We ran r²SCAN+rVV10 on H2 adsorbed on a full inhibitor layer of trimethoxy(propyl)silane (bound by Si(nPr)(OMe)3 → SiC5H13O2* + CH2O* + ½ H2; 2.0 per nm²) on bare W(110) (1.48 nm² cell) (remark: the reference surface relaxed to a lower form) and found that its supercell dipole moment change due to adsorption, positive when the positive end points to the vacuum is 0.00 e Å, its adsorption-induced work function change is 0.00 eV, its zero-point energy correction to the adsorption energy is 0.03 eV and its entropy change upon adsorption within the harmonic approximation, T = 250 °C, p = 1 bar is -50 J/(mol K). We ran r²SCAN+rVV10 on acetic acid adsorbed on bare TiN(100) (1.16 nm² cell) (remark: its electronic state is in doubt) and found that its supercell dipole moment change due to adsorption, positive when the positive end points to the vacuum is 0.25 e Å, its adsorption-induced work function change is -0.40 eV, its zero-point energy correction to the adsorption energy is -0.02 eV and its entropy change upon adsorption within the harmonic approximation, T = 250 °C, p = 1 bar is -171 J/(mol K). When trimethylamine adsorbed on bare Cu(111) (0.88 nm² cell) is calculated with r²SCAN+rVV10, the supercell dipole moment change due to adsorption, positive when the positive end points to the vacuum is 0.59 e Å, the adsorption-induced work function change is -1.20 eV, the zero-point energy correction to the adsorption energy is 0.04 eV and the entropy change upon adsorption within the harmonic approximation, T = 250 °C, p = 1 bar is -159 J/(mol K). When pivalic acid adsorbed on pristine Mo(110) (in-plane cell area 1.12 nm²) is calculated with r²SCAN+rVV10, the supercell dipole moment change due to adsorption, positive when the positive end points to the vacuum is 0.49 e Å, the adsorption-induced work function change is -0.81 eV, the zero-point energy correction to the adsorption energy is -0.05 eV and the entropy change upon adsorption within the harmonic approximation, T = 250 °C, p = 1 bar is -201 J/(mol K). When tricarbonyl(2,3-dimethylbutadiene)ruthenium adsorbed on Si(100)-(2×1), with one Cl on each dimer atom (1.18 nm² cell) is calculated with r²SCAN+rVV10, the supercell dipole moment change due to adsorption, positive when the positive end points to the vacuum is -0.02 e Å, the zero-point energy correction to the adsorption energy is 0.01 eV and the entropy change upon adsorption within the harmonic approximation, T = 250 °C, p = 1 bar is -188 J/(mol K). When (dimethylamino)trimethylsilane adsorbed on Ge(100)-(2×1) with two H per dimer, one on each dimer atom (in-plane cell area 1.28 nm²) is calculated with r²SCAN+rVV10, the supercell dipole moment change due to adsorption, positive when the positive end points to the vacuum is 0.16 e Å, the zero-point energy correction to the adsorption energy is 0.01 eV and the entropy change upon adsorption within the harmonic approximation, T = 250 °C, p = 1 bar is -167 J/(mol K). We ran r²SCAN+rVV10 on (1-ethyl-1,4-cyclohexadiene)(ethylbenzene)ruthenium adsorbed on a-Ta2O5 with a surface OH coverage of 4.7 per nm² (in-plane cell area 1.27 nm²) (remark: one patch of a glass that a learned potential made; the slab has a lower form) and found that its supercell dipole moment change due to adsorption, positive when the positive end points to the vacuum is 0.03 e Å, its zero-point energy correction to the adsorption energy is 0.04 eV and its entropy change upon adsorption within the harmonic approximation, T = 250 °C, p = 1 bar is -203 J/(mol K). When (3-aminopropyl)triethoxysilane adsorbed on a-SiO2 with a surface OH coverage of 4.1 per nm² (in-plane cell area 1.45 nm²) is calculated with r²SCAN+rVV10 (remark: one patch of a glass that a learned potential made; the slab has a lower form), the supercell dipole moment change due to adsorption, positive when the positive end points to the vacuum is 0.39 e Å, the zero-point energy correction to the adsorption energy is 0.11 eV and the entropy change upon adsorption within the harmonic approximation, T = 250 °C, p = 1 bar is -261 J/(mol K).